## crystalline AlF3 [R-3c], etch reaction AlF3(s) + HBr(g) → AlF2Br(g) + HF(g)
RPBE//r2SCAN+rVV10 results
remark: only r2SCAN+rVV10 has a lab check's verdict
overall reaction energy per atom removed: 2.00 eV

## LaF3(0001), reaction La* + 3 F* + 2 Sn(acac)2(g) → La vacancy + LaF(acac)2(g) + 2 SnF(acac)(g) at a top La atom (originally bonded to 9 F), 1.33 nm² cell
rev-vdW-DF2//r2SCAN+rVV10 results
remark: r2SCAN+rVV10 missed its lab check on which materials etch
overall reaction energy per atom removed: 4.32 eV

## crystalline Al2O3 [R-3c], etch reaction 1/2 Al2O3(s) + 3 HCl(g) + TMEDA(g) → AlCl3(TMEDA)(g) + 1.5 H2O(g) (TMEDA = tetramethylethylenediamine)
ωB97M-V//r2SCAN+rVV10 results
remark: only r2SCAN+rVV10 has a lab check's verdict
overall reaction energy per atom removed: -0.36 eV

## crystalline HfF4 [C2/c], etch reaction HfF4(s) + 3 HNMe2(g) → HfF(NMe2)3(g) + 3 HF(g)
rev-vdW-DF2//r2SCAN+rVV10 results
remark: only r2SCAN+rVV10 has a lab check's verdict
overall reaction energy per atom removed: 5.28 eV

## fluorinated (111) surface of cubic bixbyite In2O3, 3.4 F atoms/nm², reaction In* + 3 F* + H(Me2amd)(g) → In vacancy + InF2(Me2amd)(g) + HF(g) (Me2amd = N,N'-dimethylacetamidinate) at a top In atom (originally bonded to 3 O and 3 F), lateral cell area of 1.78 nm²
rev-vdW-DF2//r2SCAN+rVV10 results
remark: r2SCAN+rVV10 missed its lab check on which materials etch
overall reaction energy per atom removed: 4.83 eV

## chlorinated monoclinic HfO2(-111), with 9.2 Cl per nm², reaction Hf* + 4 Cl* + 3 HCOOH(g) → Hf vacancy + HfCl(HCOO)3(g) + 3 HCl(g) at a top Hf atom (originally bonded to 4 O and 3 Cl), 1.31 nm² cell
RPBE//r2SCAN+rVV10 results
remark: r2SCAN+rVV10 missed its lab check on which materials etch; includes the strain of a crowded layer; may include a rearrangement of the surface
overall reaction energy per atom removed: -1.85 eV

## HfF4(100), reaction Hf* + 4 F* + THF(g) → Hf vacancy + HfF4(THF)(g) at a top Hf atom (originally bonded to 6 F), 1.52 nm² cell
rev-vdW-DF2//r2SCAN+rVV10 results
remark: not checked against measurements
overall reaction energy per atom removed: 1.76 eV

## fluorinated (010)-oriented beta-phase Ga2O3, fluorine areal density 11.6×10¹⁴ cm⁻², reaction Ga* + 3 F* + 2 PEt3(g) → Ga vacancy + GaF3(PEt3)2(g) at a top Ga atom (originally bonded to 3 F and 2 O), lateral cell area of 1.37 nm²
rev-vdW-DF2//r2SCAN+rVV10 results
remark: not checked against measurements; the surface is metastable, as it has a lower form
overall reaction energy per atom removed: 1.50 eV

## β-ZrF4(100) slab with one ZrF4 unit added, reaction Zr* + 4 F* + PMe3(g) → ZrF4(PMe3)(g) at the added Zr atom (originally bonded to 6 F), lateral cell area of 1.54 nm²
RPBE//r2SCAN+rVV10 results
remark: not checked against measurements
overall reaction energy per atom removed: -0.72 eV